rutile O2Ti, iridium substitutional on titanium (Ir_Ti)
functional: DD-RSH-CAM
remark: further charges may be stable
luminescence band width at 300 K for capture of a hole by the defect with charge -1: 0.60 eV